First-principles data

Tl2Co3Cl8 (C2/m) by r²SCAN+U+rVV10 => m*_DOS (electrons) 18 m₀, Nc at room temperature 1.9e+21 cm⁻³, E(next same-spin CB) − E(lowest CB) 0.00 eV, hole mass 1.6 m₀, DOS effective mass m*_DOS (holes) 2.0 m₀, valence-band effective DOS at room temperature 7e+19 cm⁻³
GdAgTe2 (P-421m) by r²SCAN+rVV10 => m*_DOS (electrons) 0.76 m₀, Nc at room temperature 1.6e+19 cm⁻³, E(next same-spin CB) − E(lowest CB) 0.04 eV, hole mass 0.45 m₀, DOS effective mass m*_DOS (holes) 0.44 m₀, valence-band effective DOS at room temperature 7.4e+18 cm⁻³
AgBiSe2 (R-3m) by r²SCAN+rVV10 => m*_DOS (electrons) 1.2 m₀, Nc at room temperature 3.3e+19 cm⁻³, energy difference between the first and second conduction bands 1.11 eV, hole mass 1.1 m₀, DOS effective mass m*_DOS (holes) 7.9 m₀, valence-band effective DOS at room temperature 5.6e+20 cm⁻³
Cl5CoRb2 (P2/m) by r²SCAN+U+rVV10 => m*_DOS (electrons) 8.9 m₀, Nc at room temperature 6.7e+20 cm⁻³, E(next same-spin CB) − E(lowest CB) 1.73 eV, hole mass 1.5 m₀, DOS effective mass m*_DOS (holes) 3.2 m₀, valence-band effective DOS at room temperature 1.4e+20 cm⁻³
CdSSeZn (R3m) by DFT-r2SCAN => m*_DOS (electrons) 0.14 m₀, Nc at room temperature 1.4e+18 cm⁻³, energy difference between the first and second conduction bands 1.98 eV, hole mass 0.74 m₀, DOS effective mass m*_DOS (holes) 1.7 m₀, valence-band effective DOS at room temperature 5.6e+19 cm⁻³
BaLi2S4Ti (I-42m) by DFT-r2SCAN => m*_DOS (electrons) 4.1 m₀, Nc at room temperature 2e+20 cm⁻³, energy difference between the first and second conduction bands 0.00 eV, hole mass 1.1 m₀, DOS effective mass m*_DOS (holes) 1.0 m₀, valence-band effective DOS at room temperature 2.5e+19 cm⁻³
CsF7Tl2 (Cmmm) by DFT-r2SCAN => m*_DOS (electrons) 0.43 m₀, Nc at room temperature 7e+18 cm⁻³, energy difference between the first and second conduction bands 2.44 eV, hole mass 6.4 m₀, DOS effective mass m*_DOS (holes) 15 m₀, valence-band effective DOS at room temperature 1.4e+21 cm⁻³
C11H13NO (P21) by r²SCAN+rVV10 => m*_DOS (electrons) 11 m₀, Nc at room temperature 9.2e+20 cm⁻³, energy difference between the first and second conduction bands 0.00 eV, hole mass 6.0 m₀, DOS effective mass m*_DOS (holes) 5.5 m₀, valence-band effective DOS at room temperature 3.2e+20 cm⁻³
CaO5Ti2 (Cmcm) by DFT-r2SCAN => m*_DOS (electrons) 3.5 m₀, Nc at room temperature 1.7e+20 cm⁻³, energy difference between the first and second conduction bands 0.09 eV, hole mass 2.0 m₀, DOS effective mass m*_DOS (holes) 6.1 m₀, valence-band effective DOS at room temperature 3.8e+20 cm⁻³
GaIn3N4 (Cm) by DFT-r2SCAN => m*_DOS (electrons) 0.054 m₀, Nc at room temperature 3.2e+17 cm⁻³, energy difference between the first and second conduction bands 2.94 eV, hole mass 1.1 m₀, DOS effective mass m*_DOS (holes) 1.4 m₀, valence-band effective DOS at room temperature 4e+19 cm⁻³
Br7PaTl3 (Cm) by r²SCAN+rVV10 => m*_DOS (electrons) 14 m₀, Nc at room temperature 1.3e+21 cm⁻³, E(next same-spin CB) − E(lowest CB) 0.00 eV, energy of the opposite-spin conduction band minimum above the CBM 0.51 eV, DOS effective mass m*_DOS (holes) 17 m₀, valence-band effective DOS at room temperature 1.7e+21 cm⁻³
CeIN (P4/nmm) by r²SCAN+rVV10 => m*_DOS (electrons) 19 m₀, Nc at room temperature 2.2e+21 cm⁻³, energy difference between the first and second conduction bands 0.00 eV, hole mass 0.96 m₀, DOS effective mass m*_DOS (holes) 1.7 m₀, valence-band effective DOS at room temperature 5.4e+19 cm⁻³